Simulation summary

## atomic Cl adsorbed on Si-terminated C49-TiSi2(021) (axes a < c < b)
optB88-vdW//rev-vdW-DF2 results
remark: the same calculation in rev-vdW-DF2 missed its lab check on binding energies
G$_{ads}$ (harmonic), 10 Pa, 200 °C: -2.70 eV
G$_{ads}$ (harmonic), 10 Pa, 300 °C: -2.49 eV
G$_{ads}$ (harmonic), 10 Pa, 400 °C: -2.29 eV

## LiCo$_6$Ge$_6$ (P6/mmm, #191), cell and coordinates from the r²SCAN meta-GGA
HSE06 + Boltzmann transport with a constant relaxation time results
remark: the same calculation in r2SCAN missed its lab check on Hall coefficients for a constant mean free path; the mean Hall coefficient's sign depends on the scattering that is assumed; so anisotropic that a polycrystal's value can lie far from the mean
ordinary low-field Hall coefficient R$_H$ for B ∥ a at 295 K (negative for electrons): -0.462 ×10⁻¹⁰ m³/C
weak-field ordinary Hall constant at 295 K for a c-axis field (positive if hole-like): -11.5 ×10⁻¹⁰ m³/C
directionally averaged low-field Hall coefficient R$_0$ at T = 295 K: -4.15 ×10⁻¹⁰ m³/C

## the reaction MoOBr3* → MoOBr2* + Br* on Si-terminated hexagonal MoSi2(10-11)
r2SCAN+rVV10//rev-vdW-DF2 results
remark: this method puts whole depositions too far uphill; the surface itself rearranges
reaction energy with each species adsorbed separately: -0.89 eV

## β-Si$_3$N$_4$ (0001) facet functionalized with NH$_2$ at 6.0/nm² and NH at 6.0/nm², C atom (in C7H9Ru; bonded to 2 H and 2 C) of the adsorbed product of the step N-H* + Ru(EtCp)2 → N-Ru(EtCp)* + EtCpH, adsorbate coverage of 0.67 per nm²
r2SCAN on r2SCAN+rVV10 geometries results
remark: the product may have lower forms
C Bader charge (ground state): 0.10 e
final-state Bader charge of C, including the core-hole charge: -1.09 e
change in adsorbate Bader electron population from the ground state to the core-hole state (overestimates electron transfer): 0.16